First-principles data

| formula | system | theory | remark | reaction enthalpy at 298 K [eV] |
|---|---|---|---|---|
| the reaction NiCp2(g) + 3 SiH2I2(g) → NiSi2(s) + CpH(g) + 5/2 C2H4(g) + SiI2(g) + 2 I2(g) | - | CCSD(T) with measured sublimation enthalpies and rev-vdW-DF2's formation energy of the solid | - | 2.61 |
| the reaction 2 NiCp(NO)(g) + 3 AlI3(g) + 21/2 H2(g) → Ni2Al3(s) + 2 CpH(g) + 2 NH3(g) + 2 H2O(g) + 9 HI(g) | - | ωB97M(2) with measured sublimation enthalpies and rev-vdW-DF2's formation energy of the solid | the same calculation in ωB97M-V missed its lab check | 0.19 |
| reaction Ir(hfac)(CO)2(g) + 5/2 O2(g) → Ir(s) + 5/2 CF2O(g) + 2 CO2(g) + 5/2 CO(g) + HF(g) | hfac: hexafluoroacetylacetonate | ωB97M-V with measured sublimation enthalpies | this method missed its lab check | -9.89 |
| reaction Cu(hfac)(cod)(g) + 2 Al(CH3CH(CH2)CH3)3(g) → CuAl2(s) + cod(g) + 3/5 CF2CCHCCF(g) + 11/10 CH3CH(CH3)CH3(g) + 49/10 CH3C(CH2)CH3(g) + 2 CO(g) + 21/5 HF(g) | cod: 1,5-cyclooctadiene, hfac: hexafluoroacetylacetonate | ωB97M(2) with measured sublimation enthalpies and rev-vdW-DF2's formation energy of the solid | the same calculation in ωB97M-V missed its lab check | 4.99 |
| reaction TiCpCl3(g) + 7/2 SiH2Cl2(g) → TiSi2(s) + 3/2 SiCl2(g) + 5/2 C2H2(g) + 7 HCl(g) | - | ωB97M(2) with measured sublimation enthalpies and rev-vdW-DF2's formation energy of the solid | the same calculation in ωB97M-V missed its lab check | 12.52 |
| reaction 1/2 Al(C2H5)3(g) + 1/2 [Cu(Me-amd)]2(g) → Cu(s) + 1/2 Al(Me-amd)(C2H5)2(g) + 1/2 HMe-amd(g) + 1/2 C2H4(g) | HMe-amd: N,N'-dimethylacetamidine, Me-amd: N,N'-dimethylacetamidinate | CCSD(T) with measured sublimation enthalpies | - | -0.55 |
| overall reaction WBr5(g) + (5/4) CH3OH(g) = W(s) + (5/4) CO(g) + 5 HBr(g) | - | CCSD(T) with measured sublimation enthalpies | - | 1.38 |
| reaction Ru(C6H6)(chd)(g) + 6 NH3(g) → Ru(s) + C6H6(g) + 6 HCN(g) + 10 H2(g) | chd: 1,3-cyclohexadiene | ωB97M(2) with measured sublimation enthalpies | the same calculation in ωB97M-V missed its lab check | 9.99 |
| the reaction MoCp2Cl2(g) + 2 SiH(CH3)3(g) → Mo(s) + 2 SiCl(CH3)3(g) + 2 CpH(g) | - | ωB97M(2) with measured sublimation enthalpies | the same calculation in ωB97M-V missed its lab check | -0.87 |
| reaction Co(CH2CHCH2)(CO)3(g) + 4 SiH3Cl(g) → CoSi2(s) + 2 SiCl2(g) + 3/2 C2H2(g) + 3 CO(g) + 7 H2(g) | - | ωB97M(2) with measured sublimation enthalpies and rev-vdW-DF2's formation energy of the solid | the same calculation in ωB97M-V missed its lab check | 7.93 |
| reaction Sc(Me-amd)3(g) + SiH3CH3(g) → ScSi(s) + 3 C2H4(g) + 6 HCN(g) + 11/2 H2(g) + CH4(g) | Me-amd: N,N'-dimethylacetamidinate | ωB97M(2) with measured sublimation enthalpies and rev-vdW-DF2's formation energy of the solid | the same calculation in ωB97M-V missed its lab check | 11.69 |
| reaction Co(acac)2(g) + 5/3 (CH3)2NNH2(g) → Co(s) + 5/3 CH3NCH2(g) + 5/3 HCN(g) + 4 CO(g) + 13/3 CH4(g) | acac: acetylacetonate | ωB97M(2) with measured sublimation enthalpies | the same calculation in ωB97M-V missed its lab check | 2.32 |
| the reaction Rh(Me-amd)(CO)2(g) + AlH3(N(CH3)3)(g) → Rh(s) + AlH2(Me-amd)(g) + N(CH3)3(g) + 2 CO(g) + 1/2 H2(g) | Me-amd: N,N'-dimethylacetamidinate | CCSD(T) with measured sublimation enthalpies | - | -0.27 |
| reaction Ni(iPr-dad)2(g) + 1/2 Si2Cl6(g) + 7/2 H2(g) → NiSi(s) + 4 CH3CCH(g) + 2 C2H4(g) + 3 HCl(g) + 4 NH3(g) | iPr-dad: 1,4-diisopropyl-1,4-diazabutadiene | ωB97M(2) with measured sublimation enthalpies and rev-vdW-DF2's formation energy of the solid | the same calculation in ωB97M-V missed its lab check | 8.20 |
| reaction Ni(CO)4(g) + 9 AlH(CH3)2(g) → NiAl3(s) + 6 Al(CH3)3(g) + 4 CO(g) + 9/2 H2(g) | - | CCSD(T) with measured sublimation enthalpies and rev-vdW-DF2's formation energy of the solid | - | -3.75 |
| the reaction Ni(tmeda)Cl2(g) + H2O2(g) → Ni(s) + tmeda(g) + O2(g) + 2 HCl(g) | tmeda: tetramethylethylenediamine | ωB97M-V with measured sublimation enthalpies | this method missed its lab check | 2.53 |
| reaction Ru(tmm)(CO)3(g) + Al(CH3)3(g) → RuAl(s) + 2 CH3CCH(g) + 3 CO(g) + 3/2 H2(g) + CH4(g) | tmm: trimethylenemethane | CCSD(T) with measured sublimation enthalpies and rev-vdW-DF2's formation energy of the solid | - | 3.06 |
| reaction MoCl4(g) + 8 SiH2I2(g) → MoSi2(s) + 4 SiI4(g) + 2 SiCl2(g) + 8 H2(g) | - | ωB97M(2) with measured sublimation enthalpies and rev-vdW-DF2's formation energy of the solid | the same calculation in ωB97M-V missed its lab check | -2.13 |
| reaction 13 Al(CH3CH(CH2)CH3)3(g) + 3 [CuI]3(g) → Cu9Al4(s) + 9 Al(CH3CH(CH2)CH3)2I(g) + 21 CH3C(CH2)CH3(g) + 21/2 H2(g) | - | ωB97M-V with measured sublimation enthalpies and rev-vdW-DF2's formation energy of the solid | this method missed its lab check | 4.42 |
| reaction 5 MoOCl4(g) + 4 Si2Cl6(g) + 17 H2(g) → Mo5Si3(s) + 5 SiCl4(g) + 24 HCl(g) + 5 H2O(g) | - | ωB97M(2) with measured sublimation enthalpies and rev-vdW-DF2's formation energy of the solid | the same calculation in ωB97M-V missed its lab check | -3.08 |
| net deposition reaction 5TiF4(g) + 24SiH2Cl2(g) = Ti5Si3(s) + 5SiF4(g) + 16SiHCl3(g) + 16H2(g) | - | CCSD(T) with measured sublimation enthalpies and rev-vdW-DF2's formation energy of the solid | - | -9.79 |